First-principles data

HSE06 gives substitutional nickel on the hafnium site (Ni_Hf) (4-fold site) in Hf3Ge2 (No. 127) (1 in every 18 substituted) a substitution energy of 1.71 eV.

PBEsol predicts that NbFeGe2 (No. 129) has an enthalpy of formation of -0.33 eV per atom.

HSE06 predicts that the (111) surface of NbW (Fd-3m) (14.8 Å film) (remark: doubtful: it includes the strain energy of another functional's geometry) has a surface energy of 3.21 J/m².

MACE-MPA-0 (machine-learned potential) gives Al4Rh3Pt (No. 229) (remark: doubtful: the cell is unstable against strain in DFT) a Hill-averaged shear modulus GH of 67.67 GPa, a Young's modulus E in the Hill approximation of 182.0 GPa, a Poisson's ratio νH in the Hill approximation of 0.344, a longitudinal sound velocity vl (polycrystalline) of 5.561 km/s, a transverse sound velocity vt of the polycrystalline aggregate of 2.709 km/s and a Debye temperature (elastic) of 378.0 K.

r2SCAN predicts that Ni3Fe5B4 (No. 38) (remark: doubtful: it includes the strain energy of another functional's geometry) has an enthalpy of formation of -0.20 eV per atom.

r2SCAN predicts that ReNb3Se8 (No. 8) has a total magnetic moment per atom of 0.13 μB/atom.

SevenNet-l3i5 (machine-learned potential) gives the (11-20) PtBa2 surface (No. 166) (d_slab = 6.8 Å) a surface energy of 0.33 J/m².

mBEEF predicts that Cd substituting for Ca in Ca6YSe8 (I4/mmm) (1 in 12) (remark: doubtful: it includes the strain energy of another functional's geometry) has a substitution energy of 3.65 eV.

HSE06 gives ordered CaSn0.5Si0.5O3 (No. 12) an electron effective mass m* of 0.41 mₑ.

r2SCAN predicts that ZnCa3 (No. 62) has a D(E) averaged from about 0.4 eV below to about 0.4 eV above EF of 0.969 states/eV per atom.

LAK predicts that Al4AsPSb2 (P2/m) (remark: doubtful: it includes the strain energy of another functional's geometry) has a mixing enthalpy with respect to R-3m Al2AsSb and R-3m Al2PSb of 4.729 meV per atom.

r2SCAN-L predicts that substitutional carbon on the sulfur site (C_S) (site 3 of 3) in PdTa2S6 (No. 12) (1 in every 18 substituted) has a D(E) averaged from about 0.4 eV below to about 0.4 eV above EF of 0.217 states/eV per atom.